Simulation summary

With HSE06 with independent particles, at 532 nm, we obtain for Te3SeO8 in P-1 (wavelength: 532) a refractive index at 532 nm, if that lies below the direct gap, on HSE06's bands of 2.20 and a birefringence at 532 nm, if that lies below the direct gap, on HSE06's bands of 0.077.